According to r²SCAN+rVV10, CaInP (P4/nmm) has a volume-normalised absorption cross-section of a small spherical particle in water over 400–700 nm of 18 μm²/μm³ and a volume-normalised absorption cross-section of a small spherical particle in water over 700–1350 nm of 10 μm²/μm³.